First-principles data

formula  space group  method  remark  HSE06 mean altermagnetic band splitting [eV]
W₂RbI₂Br₅  Fdd2  a study of an altermagnet's splitting in HSE06 (with r2SCAN+U's k-mesh correction)  from a coarse k-mesh  0.040
LiRuF6  R-3  a test of r2SCAN's magnetic order (no splitting calculated)  -  0.000
Ni₃CdCs₄F₁₂  R-3m  a test of r2SCAN+U's magnetic order (no splitting calculated)  -  0.000
post-perovskite RhCaO₃  -  a test of r2SCAN's magnetic order (no splitting calculated)  -  0.000
VCl2  Pnnm  a study of an altermagnet's splitting in HSE06 (with r2SCAN+rVV10's k-mesh correction)  from a coarse k-mesh  0.008
MnNiCl₄  Fdd2  a study of an altermagnet's splitting in HSE06 (with r2SCAN+U's k-mesh correction)  from a coarse k-mesh  0.083
InMnCuTe₃  Cc  a test of r2SCAN's magnetic order (no splitting calculated)  -  0.000
Mn₂SeS  I-42d  a study of an altermagnet's splitting in HSE06 (with r2SCAN+rVV10's k-mesh correction)  -  0.054
NaMn2SbSe  I41md  a study of an altermagnet's splitting in HSE06 (with r2SCAN's k-mesh correction)  from a coarse k-mesh  0.246
Pt₂MgAgO₆  Cmmm  a test of r2SCAN's magnetic order (no splitting calculated)  -  0.000
K2NiCl5  P4/mmm  a test of r2SCAN+U+rVV10's magnetic order (no splitting calculated)  -  0.000
MnMgS₂  Pnnm  a study of an altermagnet's splitting in HSE06 (with r2SCAN+rVV10's k-mesh correction)  from a coarse k-mesh  0.129
ThNiSe₃  Pnma  a study of an altermagnet's splitting in HSE06 (with r2SCAN's k-mesh correction)  from a coarse k-mesh  0.042
VMnCsF₆  Imma  a study of an altermagnet's splitting in HSE06 (with r2SCAN+U's k-mesh correction)  -  0.062
Zn₂VO₉P₂  I4cm  HSE06  -  0.000
potassium nickel phosphate  Pna2₁  a study of an altermagnet's splitting in HSE06 (with r2SCAN+U's k-mesh correction)  from a coarse k-mesh  0.012
VCuCsF₆  C2/c  a study of an altermagnet's splitting in HSE06 (with r2SCAN+U's k-mesh correction)  -  0.012
indium manganite  Pnma  a test of r2SCAN+rVV10's magnetic order (no splitting calculated)  -  0.000
rutile-type iridium dioxide  -  a test of r2SCAN+rVV10's magnetic order (no splitting calculated)  -  0.000
lithium nickelate  I4₁/amd  a study of an altermagnet's splitting in HSE06 (with r2SCAN+U's k-mesh correction)  from a coarse k-mesh  0.024
Ca2CrSbO6  P21/c  a test of r2SCAN+U's magnetic order (no splitting calculated)  -  0.000
RhLa₄LiO₈  Cmmm  a test of r2SCAN's magnetic order (no splitting calculated)  -  0.000
NaLa2RuO6  P21/c  a study of an altermagnet's splitting in HSE06 (with r2SCAN's k-mesh correction)  from a coarse k-mesh  0.025
BaCu2O2F2  I41  a test of r2SCAN's magnetic order (no splitting calculated)  -  0.000